DFT results

Sc-substituted wurtzite Zn₀.₆₇Mg₀.₃₃O (cation-site fraction 8.33%) with compensating cation vacancies (cation-site fraction 4.17%), stress-free, Zn₂₆Mg₁₆Sc₄O₄₈ SQS supercell, one configuration
functional: r²SCAN+rVV10
mean Born effective charge of Zn (perpendicular to c): 2.01 e
mean Born effective charge of Zn (along c): 2.05 e
mean Born effective charge of Mg (perpendicular to c): 1.89 e
mean Born effective charge of Mg (along c): 2.03 e
mean Born effective charge of Sc (perpendicular to c): 3.16 e
mean Born effective charge of Sc (along c): 3.54 e